We ran BLYP on a gamma-TiCu(101) slab in P4/nmm (8.3-Å-thick slab) and found that its workfunction is 3.95 eV.
We ran PW91 on a TiGeSi(001) slab in C2/c (10.9-Å-thick slab) and found that its workfunction is 3.76 eV.
We ran PBE+D3 on the (11-20) surface of InGa2SbAs2 in P3m1 (8.6 Å film) and found that its EA is 3.94 eV.
We ran PET-OMAD-S+D3(BJ) (machine-learned potential) on an ordered AlAs0.75Sb0.25(010) slab in Cm (6.2-Å-thick slab) and found that its E_surf is 0.99 J m⁻².
In the lab, Ga2O3 (β) shows an electron affinity of 4 eV (bulk). We ran PBEsol on an α-Ga2O3(0001) slab in R-3c (6.7-Å-thick slab) and found that its EA is 4.05 eV.
We ran PBE on Ag replacing Mg in gamma-Mg2SiO4 (on 1 of 16 sublattice sites) and found that its total spin magnetic moment of the cell is 1 μB and its highest spin magnetic moment among all atomic sites is 0.382 μB.
When AlBAs2 in R3m is calculated with LDA, the theoretical band-gap energy is 0.33 eV.
We ran PBE on ZrTiS4 in Cmmm and found that its theoretical band-gap energy is 0.00 eV.